Calculated properties

Within RPBE//r²SCAN+rVV10, the reaction O-H* + Ga2Cl6 → O-Ga2Cl5* + HCl (first ligand exchange) on α-Al₂O₃(0001), hydroxylated, 15.3 bridging OH groups/nm² (surface supercell of 1.37 nm²) (remark: r2SCAN+rVV10 missed its lab check on barriers; a barrierless path may exist; a higher saddle may lie on the way; other bonds change too) is found to have a ΔE‡_rev (adsorbed products) of 0.60 eV. The etch step *Ga + *OH + HBr(g) → *Ga-Br + H2O(g) (HBr turning OH into H2O) on hydroxylated β-Ga₂O₃(010) with 5.8 terminal and 5.8 bridging OH per nm² (in-plane cell area of 1.37 nm²) was studied in HSE06-D3(BJ)//r²SCAN+rVV10 (remark: not checked against measurements; a barrierless path may exist; a higher saddle may lie on the way; the saddle covers only a later part of the step; the saddle covers only part of the step), where its ΔE‡_rev (adsorbed products → TS) equals 0.56 eV. Within r²SCAN+rVV10, the etch step (*Ge)(*GeH)Ge(OH)2 + H2O(g) + H2O(g) → (*Ge)Ge(OH)3 + *GeH2 + H2O(g) (H2O breaking the Ge-Ge chain bond, with a second H2O as the proton's relay; once the site has reacted with 1 H2O) on slab of Ge(110) whose top-layer atoms are each capped with one H (in-plane cell area of 1.36 nm²) (remark: this method missed its lab check on barriers; a higher saddle may lie on the way; the saddle covers only a later part of the step; the saddle covers only part of the step) is found to have a ΔE‡_rev (adsorbed products → TS) of 0.68 eV. Within RPBE//r²SCAN+rVV10, the etch step (*N)SiF3 + H2O(g) → *NH + SiF3(OH)(g) (H2O breaking the last Si-N back bond; once the site has reacted with 2 HF; the site also has a dative bond to *NH2) on β-Si3N4(10-10) with 4.5 NH2 and 4.5 NH per nm² (1.32 nm² cell) (remark: r2SCAN+rVV10 missed its lab check on barriers; a higher saddle may lie on the way; the by-product is still bonded) is found to have a ΔE‡_rev (adsorbed products → TS) of 1.58 eV and an overall E_a (max. rise from any state to a later one, incl. desorption) of 0.86 eV. The reaction Zn (adatom) + In (top layer) → Zn (top layer) + In (adatom) (an adatom's exchange into the top layer) on InN(101̄0) surface without adsorbates (surface supercell of 1.61 nm²) was studied in HSE06-D3(BJ)//r²SCAN+rVV10 (remark: not checked against measurements), where its reverse activation barrier, largest minimum-to-saddle rise equals 1.71 eV. Within r²SCAN, a near-interface V_O at the cation-terminated In₀.₅Ga₀.₅As(001)/Al₂O₃ interface (0.0 Å into the amorphous Al2O3 from interface 2, the lower cation-terminated (001) face of In0.5Ga0.5As against Al2O3, total charge +1, reaction: H in the O vacancy → the vacancy + H on a nearby anion) (remark: one path at one site in one model; the products have a lower arrangement; not checked against measurements) is found to have an energy of the transition state relative to the final state of 0.65 eV and a ΔE = E_final − E_initial of 1.27 eV. Si dangling bond (Ge, O, Si back bonds) near the interface in HfO₂/SiO₂/Si₀.₅Ge₀.₅(001) strained to match Si (0.4 Å into the Si0.5Ge0.5 from interface 4, the lower (001) face of Si0.5Ge0.5 against SiO2, total charge 0, reaction: Si• + H2O → Si-OH + H) was studied in HSE06 (remark: one path at one site in one model; the released atom ends up bonded, not free; not checked against measurements), where its energy of the transition state relative to the final state equals 1.61 eV. Within HSE06, an O vacancy near the interface of orthorhombic Hf₀.₅Zr₀.₅O₂(100) on amorphous Al₂O₃ (5.9 Å into the orthorhombic Hf0.5Zr0.5O2 from interface 1, total charge 0, reaction: among the atoms of the O vacancy + H2, a step that breaks Zr-H and Hf-H and forms Hf-H) (remark: one path at one site in one model; a more direct path may be much lower; a doubtful saddle; no saddle lies above both ends; not checked against measurements) is found to have an energy of the transition state relative to the final state of 0.83 eV.